First-principles data

| crystal | system | method | remark | result |
|---|---|---|---|---|
| adsorbed ruthenium cluster of 5 atoms on the clean W-terminated WC(0001) surface | lowest form found, unreacted with the surface | RPBE | the same calculation in r2SCAN+rVV10 missed its lab check | binding energy per atom relative to isolated adatoms (positive = bound) 0.23 eV; formation energy per atom relative to the bulk metal 0.20 eV; cohesive energy per atom of the adsorbed cluster, including its bonding to the surface, vs. free atoms (positive = bound) 5.77 eV; energy to split into supported clusters of 3 and 2 atoms 0.59 eV |
| SiO2(101)-supported Ir_6 (α-cristobalite phase, 2.4 –OSiMe3 and 2.4 –OH per nm² of surface) | lowest form found, unreacted with the surface | r2SCAN+rVV10 | this method missed its lab check; may include a change of the surface itself; an atom lies within the surface; rests on an intact structure that is metastable against reacting with the surface | binding energy per atom relative to isolated adatoms (positive = bound) 2.51 eV; energy required to detach a single atom from the cluster onto the bare surface as an isolated adatom 3.91 eV; formation energy per atom relative to the bulk metal 3.22 eV; cohesive energy per atom of the adsorbed cluster, including its bonding to the surface, vs. free atoms (positive = bound) 4.36 eV; energy to split into supported clusters of 4 and 2 atoms 4.78 eV; energy to split into supported clusters of 3 and 3 atoms 4.26 eV |
| Pt(111)-supported Ir2 cluster | lowest form found, unreacted with the surface | PBEsol | the same calculation in r2SCAN+rVV10 missed its lab check | binding energy per atom relative to isolated adatoms (positive = bound) 0.60 eV; energy required to detach a single atom from the cluster onto the bare surface as an isolated adatom 1.21 eV; formation energy per atom relative to the bulk metal 2.19 eV; cohesive energy per atom of the adsorbed cluster, including its bonding to the surface, vs. free atoms (positive = bound) 6.18 eV |
| W_5 on NH-terminated TiN(111), NH filling every site of the next N layer | lowest form found, unreacted with the surface | RPBE | the same calculation in r2SCAN+rVV10 missed its lab check; rests on an intact structure that is metastable against reacting with the surface; an idealized termination | binding energy per atom relative to isolated adatoms (positive = bound) 1.04 eV; formation energy per atom relative to the bulk metal 2.88 eV; cohesive energy per atom of the adsorbed cluster, including its bonding to the surface, vs. free atoms (positive = bound) 4.78 eV; energy to split into supported clusters of 3 and 2 atoms 2.26 eV |
| a 3-atom W cluster on bare ZrN(100) | lowest form found, unreacted with the surface | PBEsol | the same calculation in r2SCAN+rVV10 missed its lab check | binding energy per atom relative to isolated adatoms (positive = bound) 1.43 eV; energy required to detach a single atom from the cluster onto the bare surface as an isolated adatom 2.01 eV; formation energy per atom relative to the bulk metal 2.92 eV; cohesive energy per atom of the adsorbed cluster, including its bonding to the surface, vs. free atoms (positive = bound) 6.22 eV |
| Al(111)-supported W3 cluster | lowest form found, unreacted with the surface | r2SCAN+rVV10 | this method missed its lab check | binding energy per atom relative to isolated adatoms (positive = bound) 1.82 eV; formation energy per atom relative to the bulk metal 2.88 eV; cohesive energy per atom of the adsorbed cluster, including its bonding to the surface, vs. free atoms (positive = bound) 5.47 eV |
| Au_2 on Ru(0001)-(2×2)-O (0.25 ML, hcp sites) | lowest form found, unreacted with the surface | PBEsol | the same calculation in r2SCAN+rVV10 missed its lab check | binding energy per atom relative to isolated adatoms (positive = bound) 0.09 eV; energy required to detach a single atom from the cluster onto the bare surface as an isolated adatom 0.17 eV; formation energy per atom relative to the bulk metal 0.51 eV; cohesive energy per atom of the adsorbed cluster, including its bonding to the surface, vs. free atoms (positive = bound) 3.22 eV |
| a 2-atom Rh cluster on bare θ-TaN(0001), ending in Ta | lowest form found, unreacted with the surface | r2SCAN+rVV10 | this method missed its lab check; the program warned about an electronic state; the slab's magnetism may be an artefact | binding energy per atom relative to isolated adatoms (positive = bound) -0.06 eV; energy required to detach a single atom from the cluster onto the bare surface as an isolated adatom -0.13 eV; formation energy per atom relative to the bulk metal -0.90 eV; cohesive energy per atom of the adsorbed cluster, including its bonding to the surface, vs. free atoms (positive = bound) 6.69 eV |
| Au_4 cluster on the clean GaN(10-10) surface | lowest form found, unreacted with the surface | rev-vdW-DF2 | the same calculation in r2SCAN+rVV10 missed its lab check; a larger cell may hold a lower, longer shape | binding energy per atom relative to isolated adatoms (positive = bound) 0.75 eV; energy required to detach a single atom from the cluster onto the bare surface as an isolated adatom 1.15 eV; formation energy per atom relative to the bulk metal 0.62 eV; cohesive energy per atom of the adsorbed cluster, including its bonding to the surface, vs. free atoms (positive = bound) 2.75 eV; energy to split into supported clusters of 2 and 2 atoms 0.51 eV |
| a 5-atom Rh cluster on bare MgO(100) | lowest form found, unreacted with the surface | r2SCAN+rVV10 | this method missed its lab check | binding energy per atom relative to isolated adatoms (positive = bound) 1.94 eV; energy required to detach a single atom from the cluster onto the bare surface as an isolated adatom 3.24 eV; formation energy per atom relative to the bulk metal 2.33 eV; cohesive energy per atom of the adsorbed cluster, including its bonding to the surface, vs. free atoms (positive = bound) 3.45 eV; energy to split into supported clusters of 3 and 2 atoms 3.98 eV |
| a 6-atom In cluster on hydroxylated α-Al2O3(0001), with 15.3 bridging OH per nm² | lowest form found, unreacted with the surface | rev-vdW-DF2 | the same calculation in r2SCAN+rVV10 missed its lab check | binding energy per atom relative to isolated adatoms (positive = bound) 0.85 eV; energy required to detach a single atom from the cluster onto the bare surface as an isolated adatom 1.38 eV; cohesive energy per atom of the adsorbed cluster, including its bonding to the surface, vs. free atoms (positive = bound) 1.73 eV; energy to split into supported clusters of 4 and 2 atoms 1.58 eV; energy to split into supported clusters of 3 and 3 atoms 2.14 eV |
| 3-atom Ru nanocluster on the CH3-capped Si(111) surface, one CH3 per top Si atom | lowest form found, unreacted with the surface | rev-vdW-DF2 | the same calculation in r2SCAN+rVV10 missed its lab check; may include a change of the surface itself; an atom lies within the surface; includes the cost of raising sunken adatoms to the surface; rests on an intact structure that is metastable against reacting with the surface | binding energy per atom relative to isolated adatoms (positive = bound) -2.23 eV |
| supported Al_6 cluster on a graphene sheet | lowest form found, unreacted with the surface | r2SCAN+rVV10 | this method missed its lab check; the program warned about an electronic state | binding energy per atom relative to isolated adatoms (positive = bound) 1.16 eV; formation energy per atom relative to the bulk metal 1.57 eV; cohesive energy per atom of the adsorbed cluster, including its bonding to the surface, vs. free atoms (positive = bound) 2.17 eV; energy to split into supported clusters of 4 and 2 atoms 3.78 eV; energy to split into supported clusters of 3 and 3 atoms 3.90 eV |
| Cu_2 cluster supported on a MoS2 monolayer | lowest form found, unreacted with the surface | rev-vdW-DF2 | the same calculation in r2SCAN+rVV10 missed its lab check | binding energy per atom relative to isolated adatoms (positive = bound) 0.37 eV; energy required to detach a single atom from the cluster onto the bare surface as an isolated adatom 0.74 eV; formation energy per atom relative to the bulk metal 1.83 eV; cohesive energy per atom of the adsorbed cluster, including its bonding to the surface, vs. free atoms (positive = bound) 1.77 eV |
| Ru 3-mer on clean Ge(100) reconstructed p(2×2) with buckled dimers | lowest form found, including any reaction with the surface | PBEsol | the same calculation in r2SCAN+rVV10 missed its lab check; an atom lies within the surface; may include a change of the surface itself; it reacts with the surface, and a lower structure may well be missing | binding energy per atom relative to isolated adatoms (positive = bound) 1.78 eV |
| Co_5 cluster supported on a MoSe2 monolayer | lowest form found, unreacted with the surface | PBEsol | the same calculation in r2SCAN+rVV10 missed its lab check; rests on an intact structure that is metastable against reacting with the surface | binding energy per atom relative to isolated adatoms (positive = bound) 0.69 eV; energy required to detach a single atom from the cluster onto the bare surface as an isolated adatom 0.96 eV; formation energy per atom relative to the bulk metal 2.19 eV; cohesive energy per atom of the adsorbed cluster, including its bonding to the surface, vs. free atoms (positive = bound) 3.63 eV; energy to split into supported clusters of 3 and 2 atoms 1.58 eV |
| Ir_3 on clean β-Si3N4(0001) | lowest form found, unreacted with the surface | rev-vdW-DF2 | the same calculation in r2SCAN+rVV10 missed its lab check; the surface is metastable, as it has a lower form | binding energy per atom relative to isolated adatoms (positive = bound) 0.44 eV; energy required to detach a single atom from the cluster onto the bare surface as an isolated adatom 0.51 eV; formation energy per atom relative to the bulk metal 1.06 eV; cohesive energy per atom of the adsorbed cluster, including its bonding to the surface, vs. free atoms (positive = bound) 6.65 eV |
| Cu_6 cluster supported on a WS2 monolayer | lowest form found, unreacted with the surface | HSE06+D3(BJ)//r2SCAN+rVV10 | the same calculation in r2SCAN+rVV10 missed its lab check | binding energy per atom relative to isolated adatoms (positive = bound) 1.15 eV; cohesive energy per atom of the adsorbed cluster, including its bonding to the surface, vs. free atoms (positive = bound) 2.24 eV; energy to split into supported clusters of 4 and 2 atoms 2.36 eV |
| supported Al_6 cluster on bare m-HfO2(-111) | lowest form found, unreacted with the surface | PBEsol | the same calculation in r2SCAN+rVV10 missed its lab check; rests on an intact structure that is metastable against reacting with the surface | binding energy per atom relative to isolated adatoms (positive = bound) 0.67 eV; energy required to detach a single atom from the cluster onto the bare surface as an isolated adatom 1.08 eV |
| Co_5 supported on single-layer h-BN | lowest form found, unreacted with the surface | PBEsol | the same calculation in r2SCAN+rVV10 missed its lab check; a cluster changed between flat and heaped in this method; the flat form may be barely stable, or a saddle; the flat form isn't level | binding energy per atom relative to isolated adatoms (positive = bound) 2.28 eV; energy required to detach a single atom from the cluster onto the bare surface as an isolated adatom 3.01 eV; formation energy per atom relative to the bulk metal 2.64 eV; cohesive energy per atom of the adsorbed cluster, including its bonding to the surface, vs. free atoms (positive = bound) 3.18 eV; energy to split into supported clusters of 3 and 2 atoms 3.98 eV |
| Mo_5 cluster on the clean AlN(10-10) surface | lowest form found, unreacted with the surface | PBEsol | the same calculation in r2SCAN+rVV10 missed its lab check; a larger cell may hold a lower, longer shape | binding energy per atom relative to isolated adatoms (positive = bound) 2.07 eV; energy required to detach a single atom from the cluster onto the bare surface as an isolated adatom 2.86 eV; formation energy per atom relative to the bulk metal 2.11 eV; cohesive energy per atom of the adsorbed cluster, including its bonding to the surface, vs. free atoms (positive = bound) 5.01 eV; energy to split into supported clusters of 3 and 2 atoms 2.37 eV |
| Co_4 cluster supported on a WSe2 monolayer | lowest form found, unreacted with the surface | HSE06+D3(BJ)//r2SCAN+rVV10 | the same calculation in r2SCAN+rVV10 missed its lab check; rests on an intact structure that is metastable against reacting with the surface | binding energy per atom relative to isolated adatoms (positive = bound) 0.86 eV; cohesive energy per atom of the adsorbed cluster, including its bonding to the surface, vs. free atoms (positive = bound) 1.73 eV; energy to split into supported clusters of 2 and 2 atoms 1.32 eV |
| a 3-atom W cluster on Rh(111) | lowest form found, unreacted with the surface | PBEsol | the same calculation in r2SCAN+rVV10 missed its lab check | binding energy per atom relative to isolated adatoms (positive = bound) 0.28 eV; energy required to detach a single atom from the cluster onto the bare surface as an isolated adatom 1.06 eV; formation energy per atom relative to the bulk metal 1.60 eV; cohesive energy per atom of the adsorbed cluster, including its bonding to the surface, vs. free atoms (positive = bound) 7.54 eV |
| Mo_3 on clean β-Mo2N(001) | lowest form found, unreacted with the surface | r2SCAN+rVV10 | this method missed its lab check; rests on an intact structure that is metastable against reacting with the surface; the slab's magnetism may be an artefact | binding energy per atom relative to isolated adatoms (positive = bound) 0.64 eV; formation energy per atom relative to the bulk metal 1.74 eV; cohesive energy per atom of the adsorbed cluster, including its bonding to the surface, vs. free atoms (positive = bound) 4.24 eV |
| Co 2-atom cluster on the bare (001) face of tetragonal W2N (β-Mo2N-type) | lowest form found, including any reaction with the surface | RPBE | the same calculation in r2SCAN+rVV10 missed its lab check; it reacts with the surface, and a lower structure may well be missing; the surface is metastable, as it has a lower form | binding energy per atom relative to isolated adatoms (positive = bound) -0.08 eV; formation energy per atom relative to the bulk metal 0.02 eV; cohesive energy per atom of the adsorbed cluster, including its bonding to the surface, vs. free atoms (positive = bound) 4.33 eV |
| Ta(110)-supported Pd2 cluster | lowest form found, unreacted with the surface | PBEsol | the same calculation in r2SCAN+rVV10 missed its lab check | binding energy per atom relative to isolated adatoms (positive = bound) 0.02 eV; energy required to detach a single atom from the cluster onto the bare surface as an isolated adatom 0.04 eV; formation energy per atom relative to the bulk metal -0.95 eV; cohesive energy per atom of the adsorbed cluster, including its bonding to the surface, vs. free atoms (positive = bound) 5.39 eV |